DFT results

isolated neutral Kr–Te atom pair, lowest electronic state found, positive if the Te end is positive by scalar-relativistic r2SCAN => dipole moment μ at an interatomic distance of 3.5 Å -0.45 D, dipole moment μ at an interatomic distance of 3.75 Å -0.28 D
ruthenium thermal ALD on Ru(0001), precursor RuH$_2$(PF$_3$)$_4$, second reactant NH$_3$, third reactant H$_2$, doses: 10 Pa for 2 s then 100 Pa for 10 s then 100 Pa for 10 s, with 5 s purges by a mean-field microkinetic model on rev-vdW-DF2 (worse than guessing on published processes) (remark: this model missed its lab check; no growth of Ru; that may be false, as this functional puts deposition too far uphill) => net growth per cycle of ruthenium at a deposition temperature of 100 °C 0.15 atoms/nm²
SiCH3 adsorbed on Ru/Si-terminated CsCl-type RuSi(110) by rev-vdW-DF2 => net QTAIM charge on the adsorbate 0.58 e, work function shift on adsorption at 1 adsorbate per 0.97 nm² -0.70 eV, largest harmonic frequency of the adsorbed species 3036 cm^-1
gallium zinc oxide (amorphous, 2 Ga per 1 Zn), O atom (bonded to 2 Ga and 1 Zn at 1.81 to 1.99 Å) (the 3rd highest in coupling of 3 such), defect-free, quenched sample 1 by HSE06 on r2SCAN geometries (remark: such values missed their lab check; a learned potential made the glass) => ¹⁷O quadrupole coupling C_Q (eQV_zz/h) 5.53 MHz
Si-O scission by HO$_2$⁻(aq) (no O-O scission in the anion, SiO$_2$ modeled as the cluster Si(OSiH$_3$)(OH)$_2$-OSiH$_3$), 3 further explicit waters, etchant at 1 mol/L, associative path by ωB97M-V/SMD//B3LYP-D4 (remark: this method missed its lab check) => Gibbs free energy of association of the separated reactants into the reactant complex at 25 °C -16.6 kJ/mol, free energy of the Si–O bond-forming transition state TS1 relative to the isolated reactants at 25 °C 28.1 kJ/mol, G$_{rel}$ of the intermediate (adduct, 25 °C, separated reactants as reference) -0.8 kJ/mol, ΔG‡(TS2) with respect to the separated reactants for Si–O bond scission at 25 °C 49.3 kJ/mol, ΔG of the product complex vs. separated reactants (25 °C) 10.1 kJ/mol
diffusion of C toward the bulk at the Al/Ni-terminated NiAl(110) surface, 1.4 C atoms/nm², from its most stable site on the surface to that up to 2.15 Å deep by BEEF-vdW on rescaled rev-vdW-DF2 geometries (remark: not checked against measurements) => E$_a$ (overall, without ZPE) 0.95 eV
a-InGaZnO (In:Ga:Zn = 1:1:4), O atom (bonded to 1 Ga and 2 Zn at 1.79 to 1.94 Å), defect-free, quenched sample 1 by HSE06 on r2SCAN geometries (remark: such values missed their lab check; a learned potential made the glass) => ¹⁷O quadrupole coupling C_Q (eQV_zz/h) 5.44 MHz
Co(CO)$_3$(NO)* → Co(CO)$_2$(NO)* + CO* on Al/Co-terminated CoAl(110) by harmonic transition-state theory on r2SCAN+rVV10//rev-vdW-DF2 (remark: the same calculation in rev-vdW-DF2 missed its lab check on barriers; the slab's lower magnetic state isn't used) => log10 of the forward rate coefficient in s⁻¹ at 200 °C 11.1, log10 of the forward rate coefficient in s⁻¹ at 300 °C 11.3, log10 of the forward rate coefficient in s⁻¹ at 400 °C 11.4, log10 of the backward rate constant in site⁻¹ s⁻¹ at 300 °C and unit coverages -2.8, log10 γ at 300 °C, γ = reaction probability per gas-surface collision 0.0